amorphous In-Zn oxide (In:Zn = 1:1), O atom (of a hydroxyl; neighbours Zn at 1.96 Å (which has 4 O), Zn at 2.03 Å (5 O), Zn at 2.07 Å (5 O); H at 1.017 Å; 1.02 Å from the defect) at interstitial H (charge +1; as a hydroxyl; nearest metals Zn at 2.2 Å, Zn at 2.4 Å, Zn at 2.5 Å, In at 2.6 Å and In at 2.7 Å) / r2SCAN ΔSCF (remark: a learned potential made the glass; includes a lasting rearrangement of the glass; without the cell's charged background, about 0.2 eV higher per unit of positive charge) / core-level O 1s binding-energy shift (relative to its element's mean in the defect-free film) 1.33 eV
reaction Ni(Cp)* → Ni* + (Cp)* on Ni/Si-terminated NiSi(111) / harmonic transition-state theory on RPBE//rev-vdW-DF2 / log10 of the forward rate constant in s⁻¹ (200 °C) -0.3 / log10 of the forward rate constant in s⁻¹ (300 °C) 2.0 / log10 of the forward rate constant in s⁻¹ (400 °C) 3.6 / log10 of the backward rate constant in s⁻¹ (300 °C, per site at unit coverages) 3.2
wurtzite AlN (space group P63mc), K on Al's site, charge -2, no free-carrier scattering, 1e20 defects/cm³, averaged over directions / PBEsol (partly with r2SCAN force constants) + T-matrix and Boltzmann transport (remark: the same calculation in r2SCAN missed its lab check on dopants that give free carriers; the defect's scattering is probably a little low) / reduction of the lattice thermal conductivity at 300 K 64 % / added thermal resistivity at 300 K 5.8 m K/kW
hexagonal silicon carbide (space group #186), Ge substituting for C at the (0001) triple Shockley-type stacking fault, (5,3) in Zhdanov notation,, 4H polytype, Zhdanov notation read towards the Si face, charge state 0 / HSE06 on r2SCAN geometries (VASP) (remark: not checked against measurements) / segregation energy (on the site nearest the fault plane, negative if bound, from the bulk's cubic site) 0.007 eV / segregation energy (on the lowest site near the fault, negative if bound, from the bulk's cubic site) 0.001 eV
zinc-blende CdTe (space group F-43m), H migration by the interstitial mechanism, path: the lowest for long-range travel, charge +1 / r2SCAN (remark: not checked against measurements) / migration barrier 0.55 eV / migration volume (positive if pressure raises the barrier) -11.3 Å³ / slope of the migration barrier with tensile biaxial strain in the (001) plane (minimum over orientations) 2 meV/% / slope of the migration barrier with tensile biaxial strain in the (001) plane (maximum over orientations) 52 meV/% / slope of the migration barrier with tensile strain under uniaxial stress along [110] (minimum over orientations) 1 meV/% / slope of the migration barrier with tensile strain under uniaxial stress along [110] (maximum over orientations) 52 meV/%
wet-etch step in which aqueous HF2⁻ cleaves the Ge-H bond of the Ge cluster model Ge(GeH3)3-H, with 3 extra water molecules treated explicitly, 1 mol L⁻¹ etchant, direct pathway involving no adduct / LC-ωPBE-D3(BJ)/SMD//B3LYP-D4 (remark: this method missed its lab check) / Gibbs energy of the reactant complex relative to the separated reactants (25 °C) 27.8 kJ/mol / Gibbs energy of the transition state relative to the separated reactants (Ge-F forms, Ge-H breaks and H transfer, 25 °C) 143.2 kJ/mol / Gibbs energy of the product complex relative to the separated reactants (25 °C) 36.0 kJ/mol
hydroxylated monoclinic HfO2(-111), with 2.3 terminal OH and 2.3 bridging OH per nm², O atom (bonded to C and Si, and to Hf of the surface) of intact adsorbed SiMe3(OMe), coverage 0.76 per nm² / HSE06 ΔSCF on r2SCAN+rVV10 geometries (remark: not checked against measurements; at best metastable, as a reacted form is lower) / core-level O 1s binding-energy shift (relative to O bonded to C and Si in gaseous SiMe3(OMe)) 0.56 eV
amorphous In-Ga oxide (In:Ga = 3:1), O atom (neighbours In at 2.12 Å (which has 5 O), In at 2.13 Å (5 O), In at 2.21 Å (5 O), In at 2.44 Å (6 O); 1.59 Å from the defect) at an O vacancy (charge +2; the missing O was bonded to 3 In; nearest metals In at 2.3 Å, In at 2.4 Å, In at 2.5 Å, In at 2.8 Å and Ga at 3.7 Å), 1 eV broadening, energy scale calibrated to ZnO's measured peak / LAK with a full core hole on r2SCAN geometries (remark: not checked against measurements; a learned potential made the glass) / peak cross-section of the O K-edge absorption (1st of 5 peaks) 1.17 Mb / peak cross-section of the O K-edge absorption (2nd of 5 peaks) 0.60 Mb / peak cross-section of the O K-edge absorption (3rd of 5 peaks) 0.50 Mb / peak cross-section of the O K-edge absorption (4th of 5 peaks) 0.41 Mb / peak cross-section of the O K-edge absorption (5th of 5 peaks) 0.39 Mb
hydrogen-passivated Si0.5Ge0.5(100)-(2×1) surface with a single H on every dimer atom, reaction Si-H* + Ge2H6 → Si-GeH2(GeH3)* + H2, 1.22 nm² slab cell, gas phase at 10 Pa / transition-state theory on r2SCAN+rVV10 (remark: this method missed its lab check on sticking probabilities; one random arrangement of the alloy; with estimated vibrations) / log10 of the prefactor of the reaction from the adsorbed state in s⁻¹ (250 °C) 12.6 / log10 of the rate constant of the reaction from the adsorbed state in s⁻¹ (250 °C) -8.3
SiCl3OCH3(ads) → CH3O(ads) + SiCl3(ads) on TaSi2(10-12) with Si termination / r2SCAN+rVV10//rev-vdW-DF2 (remark: not checked against measurements) / reaction energy (each species adsorbed separately) -0.78 eV
amorphous In-Ga-Zn oxide (In:Ga:Zn = 3:1:2), O atom (bonded to 4 In; 2.94 Å from the defect) at an O vacancy (charge 0; the missing O was bonded to 2 In and 1 Ga; nearest metals In at 1.7 Å, In at 1.9 Å, Ga at 2.3 Å, In at 3.3 Å and In at 3.7 Å) / HSE06 on r2SCAN geometries (remark: such values missed their lab check; a learned potential made the glass; it may ionize in a larger cell; the sign means little, as η is near 1) / quadrupole coupling C_Q of ¹⁷O 2.14 MHz
phosphorus-doped oxide (PSG) with 1 P per 8 Si (Si32P4O74 cell), reaction Si-O + NH3 → Si-NH2 + H-O of one molecule with one Si-O bond, at one 1.65 Å bond picked for a low transition state, with the attacked Si bonded to 4 O, and the leaving O to 1 P and 1 Si at an angle of 153° to the bond, with the molecule beside it, before it reacts / r2SCAN+rVV10 (remark: the glass is a bond-switching model) / Bader charge of the attacked Si 3.26 e / Bader charge of the leaving O -1.60 e / Bader charge of the molecule's N -1.34 e / Bader charge of the transferred H 0.49 e